Cd5ZnSe3Te3 (space group Cm) | DFT-r2SCAN | lattice parameter a: 16.50 Å | lattice parameter b: 4.432 Å | unit-cell parameter c: 10.53 Å | calculated density: 5.589 g/cm^3 | average nearest-neighbour interatomic distance: 2.663 Å | cell angle beta (conventional cell): 105.6 degrees
FeMo2 intermetallic (space group P-3m1, trigonal), (11-20) surface, 10.9 Å slab | DFT-PBEsol | average nearest-neighbour interatomic distance: 2.575 Å | slab thickness between the outermost nuclei: 8.606 Å | minimum interatomic distance: 2.575 Å
InGa2Al2As2P3 (space group Cm, monoclinic) | DFT-r2SCAN (remark: doubtful: it includes the strain energy of another functional's geometry) | ΔE_f: -0.54 eV/atom
Sn3GeO8 (space group Immm, orthorhombic), neutral Sn monovacancy (site 2 of 2), cell size N_atoms = 24 | DFT-PBEsol | net magnetic moment of the simulation cell (spin only): 3.996 Bohr magnetons | maximum local spin moment: 0.398 Bohr magnetons
(11-20) CuInSSe surface (space group R3m, rhombohedral), 6.0 Å slab | RPBE | E_vac − E_VBM: 4.62 eV
scandium niobium silicide (ScNbSi2) (space group Pmc2_1, orthorhombic) | DFT-PBE | cell volume per atom: 16.4 Å³ per atom
3R-MoSSe (space group R3m, rhombohedral), free-standing 2D crystal, number of layers: 2 | PBE+D3(BJ) | energy of cleavage: 0.61 J m-2
BiSbTe3 (space group Cm, monoclinic), free-standing 2D crystal, number of layers: 2 | PBE+D3(BJ) | energy of cleavage: 0.64 J m-2